First-principles data

crystal & system & functional & remark & O 1s XPS binding energy shift (initial-state approximation) referenced to the mean of all O sites in the defect-free film [eV] & initial-state contribution to the O 1s binding energy shift, referenced to the same atom with no defect present [eV] \\
\hline
melt-quenched amorphous InGaZnO$_{4}$ (quench rate 3 K/ps) & O atom (bonded to 2 In, 1 Ga and 1 Zn; to 1 In, 1 Ga and 1 Zn without the defect; 3.32 Å from the defect) at an O vacancy holding one H (charge -1; as H on metal; the missing O was bonded to 2 In and 1 Zn; nearest metals Zn at 1.4 Å, Ga at 1.5 Å, In at 2.4 Å, Zn at 2.9 Å and Zn at 3.5 Å) & DFT (r2SCAN) & not checked against measurements; a learned potential made the glass; metals trap two of the electrons, and in HSE06 such forms are almost never as stable as charge +1; without the cell's charged background, about 0.2 eV higher per unit of positive charge; with the core hole its sign may differ & 0.41 & 0.00 \\
a-InGaZnO (In:Ga:Zn = 1:3:2) & O atom (bonded to 2 In, 1 Ga and 1 Zn; 2.57 Å from the defect) at interstitial H (charge -1; as a hydroxyl; nearest metals Ga at 2.4 Å, Zn at 2.5 Å, Zn at 2.5 Å, Zn at 2.7 Å and Ga at 2.7 Å) & DFT (r2SCAN) & not checked against measurements; a learned potential made the glass; metals trap two of the electrons, and in HSE06 such forms are almost never as stable as charge +1; includes a lasting rearrangement of the glass; without the cell's charged background, about 0.2 eV higher per unit of positive charge; with the core hole its sign may differ & 0.09 & -0.39 \\
a-InGaZnO (In:Ga:Zn = 1:2:1) & O atom (bonded to 2 Ga and 1 Zn; 2.92 Å from the defect) at an O vacancy (charge 0; the missing O was bonded to 3 Ga; nearest metals Ga at 1.6 Å, Ga at 1.8 Å, Ga at 2.4 Å, Zn at 2.7 Å and Ga at 3.5 Å) & DFT (r2SCAN) & not checked against measurements; a learned potential made the glass; with the core hole its sign may differ & 0.01 & 0.23 \\
a-InGaZnO (In:Ga:Zn = 2:1:1) & O atom (bonded to 2 In and 1 Zn; to 3 In and 1 Zn without the defect; 2.18 Å from the defect) at interstitial H (charge +1; as a hydroxyl; nearest metals Zn at 2.5 Å, In at 2.7 Å, In at 2.8 Å, In at 3.2 Å and In at 3.2 Å) & DFT (r2SCAN) & not checked against measurements; a learned potential made the glass; without the cell's charged background, about 0.2 eV higher per unit of positive charge; with the core hole its sign may differ & -0.55 & -0.09 \\